compound & space group & system & method & remark & result \\
\hline
TiZnBi & I4/mmm & (001) surface, 13.7 Å film & HSE06 & - & density of states N(E) averaged over approximately E$_F$ ± 0.2 eV 0.444 states/eV per atom \\
Ag5Cu3 & C2/m & - & r2SCAN+D3(BJ)-ATM & - & density of states N(E) averaged over approximately E$_F$ ± 0.2 eV 0.262 states/eV per atom \\
PuBr3 & Cmcm & - & rMS-RPBEl & doubtful & density of states N(E) averaged over approximately E$_F$ ± 0.2 eV 2.128 states/eV per atom; spin polarization near the Fermi level 100 % \\
tetragonal LaRhP(110) slab & No. 109 & thickness t = 5.8 Å & r2SCAN & - & density of states N(E) averaged over approximately E$_F$ ± 0.2 eV 0.579 states/eV per atom \\
tetragonal YbCr$_2$Si$_2$(100) slab & No. 139 & thickness t = 7.4 Å & PBEsol+SOC & doubtful; 4f moments left out & density of states N(E) averaged over approximately E$_F$ ± 0.2 eV 0.912 states/eV per atom; max. atomic spin moment m$_s$ 2.109 μ_B; maximum absolute m$_{orb}$ over all atomic sites 0.022 μ_B \\
tetragonal RuRh$_4$Al$_5$ & No. 123 & - & r2SCAN+SOC & - & density of states N(E) averaged over approximately E$_F$ ± 0.2 eV 0.215 states/eV per atom \\
tetragonal Y$_5$Ag(110) slab & No. 123 & thickness t = 5.0 Å & r2SCAN+D3(BJ)+SOC & - & density of states N(E) averaged over approximately E$_F$ ± 0.2 eV 2.023 states/eV per atom \\
hexagonal Sc$_6$ZnBi$_2$ & No. 189 & - & HSE06 & - & density of states N(E) averaged over approximately E$_F$ ± 0.2 eV 0.698 states/eV per atom \\
hexagonal Ti$_2$Co$_3$Ge(10$\bar{1}$0) slab & No. 194 & thickness t = 12.5 Å & HISS & doubtful: the run may have ended in a false, metastable or unconverged electronic or spin state & density of states N(E) averaged over approximately E$_F$ ± 0.2 eV 0.466 states/eV per atom \\
rhombohedral Ba$_2$Pt$_6$GeAs(11$\bar{2}$0) slab & No. 166 & thickness t = 6.7 Å & HSEsol & - & density of states N(E) averaged over approximately E$_F$ ± 0.2 eV 0.378 states/eV per atom \\
trigonal Ge$_2$Te$_3$ & No. 162 & freestanding sheet, 4 layers thick & MS0 & - & density of states N(E) averaged over approximately E$_F$ ± 0.2 eV 0.375 states/eV per atom \\
Ru2CoNiAl4 & I4/mmm & (100) surface, 10.4 Å film & TM & - & density of states N(E) averaged over approximately E$_F$ ± 0.2 eV 0.625 states/eV per atom \\